r2SCAN+rVV10 gives a free-standing (101) slab of polar orthorhombic (Pca21) ZrO2 with 8 cation layers (polarization along c, fluorine substituted for oxygen 2:1 on both surfaces, 3 O replaced per surface per 37 Å² cell) (remark: not checked against measurements; includes the effect of the field from its faces' net charge; it may have no barrier to the lower form; only metastable) an excess energy normalised to surface area, averaged over both sides, taking the crystal and free HF and H2O at 0 K as zero of -0.774 J/m², a formation energy relative to bulk monoclinic P21/c and gas-phase HF and H2O at 0 K of -189.1 meV per cation, a reaction energy ΔE_r of the pristine film with HF, releasing H2O, per O replaced by 2 F (negative if favourable) of -2.250 eV and an E_rel with respect to the lowest minimum located for this film of 45 meV per cation.
r2SCAN on r2SCAN+rVV10 geometries gives a free-standing (011) film of 16 cation layers cut from polar orthorhombic (Pca21) HfO2 (polar axis c, bare, faces named by its polarization as cut) (remark: not checked against measurements; the film left that phase as it relaxed, and what it became depends on the search; the phase may yet survive in DFT; a lower form may have been missed) a slab energy in excess of the bulk crystal divided by the total area of both surfaces of 1.759 J/m², an E − E(bulk monoclinic P21/c) of 316.5 meV per cation and a vacuum level offset ΔE_vac (positive polar face minus negative polar face) of 0.00 eV.
PBEsol on r2SCAN+rVV10 geometries gives a free-standing (001) slab of polar orthorhombic (Pca21) Hf0.5Zr0.5O2 with 6 cation layers ([001] polar axis, layer-by-layer Hf/Zr ordering, NH3 adsorption on both faces (2 per face per 26 Å²), faces assigned by as-cut polarity) (remark: not checked against measurements; the film left that phase as it relaxed, and what it became depends on the search) a slab energy in excess of the bulk crystal and free NH3 at 0 K, divided by the total area of both surfaces of 0.435 J/m² and a ΔE vs. bulk m-phase (P21/c) and free NH3 at 0 K of 175.6 meV per cation.